LaCo2Si2 (Fmmm)
functional: SevenNet-l3i5 (machine-learned potential)
maximum zone-centre phonon frequency ω_max of the modelled cell: 346.2 cm^-1

ZrNb3S8 (P-3m1)
functional: rVV10
B_0: 46 GPa

Sn2Ge3Si3 (Amm2)
functional: r²SCAN
remark: doubtful: the gap is so narrow that the bands may be crossed or inverted
calculated band-gap energy: 0.09 eV

LiTaN2 (I-42d)
functional: HSE06
θ_D from the mean sound velocity: 366.4 K

BaMgAs2 (P-6m2)
functional: r²SCAN
atomic volume: 28.2 Å^3/atom

MgZnO2 (R-3m)
functional: PBEsol
atomic volume: 9.5 Å^3/atom

In6NP4As (R3), +1% biaxial strain in the (0001) plane
functional: r²SCAN
unit-cell parameter a: 7.137 Å
length of lattice vector c: 19.93 Å
D_calc: 5.109 g/cc
mean NN distance: 2.412 Å
shortest P nearest-neighbour distance: 2.523 Å
d_max from P to its first coordination shell: 2.589 Å

GaAl3As2Sb2 (Cm)
functional: PET-OMAD-S (machine-learned potential)
E_form: -0.24 eV/atom

Zn3CdS2Se2 (Cm)
functional: PBEsol
remark: doubtful
static dielectric constant κ: 9.7

NaIF (I4/mmm)
functional: r²SCAN+SOC
atomic volume: 24.1 Å^3/atom

VHf2S2Se4 (C2)
functional: rVV10
lowest optical-branch frequency at the BZ center (negative for an imaginary mode): 56.04 cm^-1

Zr3NiAgCuAl3 (P-6)
functional: sX-LDA
average DOS within approximately ±0.2 eV of the Fermi level: 0.396 states/eV per atom

ZrSn2S4Se2 (P3m1)
functional: HSE06+D3(BJ)
lowest optical-branch frequency at the BZ center (negative for an imaginary mode): 27.12 cm^-1

HfZnGa2 (C2/m)
functional: HSE06
atomic volume: 16.4 Å^3/atom

In2Ga2S3Se (P3m1), at a pressure of 1.5 GPa
functional: HSE06+D3
volumetric change: -5.086 %

Li2MgZnBi2 (P-4m2), on the lattice of Li2MgZnSb2
functional: LDA
remark: without LO-TO splitting
top zone-centre optical mode: 369 cm^-1

Mg4HfGeO8 (F-43m)
functional: revTPSS
calculated band-gap energy: 3.33 eV

Sc2Cd2C (R-3m)
functional: vdW-DF-cx
remark: doubtful: it includes the strain energy of another functional's geometry
E_form: -0.44 eV/atom

ZrPt2Se3Te3 (P3m1)
functional: rev-vdW-DF2
atomic volume: 25.2 Å^3/atom

TaNb2Cu6In3 (Cmmm)
functional: HISS
average DOS within approximately ±0.4 eV of the Fermi level: 0.332 states/eV per atom

akimotoite (MgSiO3) (R-3), +6.75% shear strain between [11-20] and [0001]
functional: HSE06
mean NN distance: 1.796 Å
shortest Si nearest-neighbour distance: 1.756 Å
d_max from Si to its first coordination shell: 1.857 Å

B19 VPt (Pmma)
functional: PBEsol
E_form: -0.58 eV/atom

Sn3Pb3Si2 (P3m1)
functional: HSE06
lowest optical-branch frequency at the BZ center (negative for an imaginary mode): 21.85 cm^-1

Zr2RhP (Amm2)
functional: HSE06
atomic volume: 17.5 Å^3/atom

SnSi5 (I-4m2), -1.5% uniaxial strain parallel to [001]
functional: PBEsol on HSE06 bands + spin-orbit coupling
300 K mobility of holes averaged over directions perpendicular to the stress: 2938 cm2/V·s

AgLiAl2Se4 (I-4)
functional: SCAN
calculated band-gap energy: 2.52 eV

Sc2AlN3 (Pmmm)
functional: LDA
remark: doubtful: it includes the strain energy of another functional's geometry
E_form: -2.04 eV/atom

BaWS4 (I4_1/amd)
functional: PET-MAD-S 1.6 (machine-learned potential)
B_0: 27 GPa

CaLaAsTe (R3m)
functional: PET-OMAD-S (machine-learned potential)
lowest optical-branch frequency at the BZ center (negative for an imaginary mode): 89.36 cm^-1

RhAl3 (C2/c)
functional: r²SCAN
electron-phonon resistivity at 300 K: 27.7 μΩ-cm

PtIr2Cu3 (P-6m2), under biaxial strain of +1.5% in the (0001) plane
functional: r²SCAN
average DOS within approximately ±0.2 eV of the Fermi level: 1.116 states/eV per atom
strain-induced change in total energy: 8.936 meV atom⁻¹
average of the two in-plane principal stresses (tension taken as positive): 6.644 GPa

CaAgP (P63/mmc)
functional: HSE06
D_calc: 4.709 g/cc
mean NN distance: 2.724 Å
unit-cell parameter a: 4.337 Å
length of lattice vector c: 7.747 Å
⟨d⟩ from the Ca site to its 12 NNs: 3.165 Å